Computed values

With optB86b-vdW on r2SCAN geometries, we obtain for Ni migration by the vacancy mechanism in ScAl (space group Pm-3m) (on Al's site, paired with a vacancy of Al) (remark: not checked against measurements) a binding energy of the solute–vacancy pair (positive values mean binding) of 0.19 eV.
Calculations on Cu diffusion by exchange with a vacancy in cubic NiSi$_2$ (space group No. 225) (on Si's site, paired with a vacancy of Si) with optB86b-vdW on r2SCAN geometries (remark: not checked against measurements) yield a binding energy of the solute–vacancy pair (positive values mean binding) of -0.26 eV.
With RPBE on r2SCAN geometries, we obtain for vacancy-mediated Nb diffusion on the Ti sublattice in tetragonal Ti$_2$CN (space group No. 141) (an ordered alloy) (remark: not checked against measurements) a binding energy of the solute–vacancy pair (positive values mean binding) of 0.20 eV.